Simulation summary

* Pd6PtAu2 intermetallic in C2/m, #12: r2SCAN mean Bader charge (Pd) 0.07 e, mean Bader charge (Pt) -0.20 e, mean Bader charge (Au) -0.11 e
* Cs2RhBr4F2 in I4/mmm, #139: r2SCAN+rVV10 nearest neighbours (Rh–F) 1.92 Å, nearest neighbours (Rh–Br) 2.48 Å, nearest neighbours (Cs–Br) 3.66 Å
* DyHCl2 in P63/mmc: r2SCAN+rVV10 electron density of states mass 1.7 m_e, effective density of conduction states at 300 K 5.4e+19 per cm³, distance to the next conduction band 0.00 eV, hole mass 1.6 m_e, hole density of states mass 1.9 m_e, effective density of valence states at 300 K 6.5e+19 per cm³
* Na2AgBr2Cl in I4/mmm, #139: r2SCAN+rVV10 hole mass (in the ab plane) 1.4 m_e, hole mass (along c) 1.6 m_e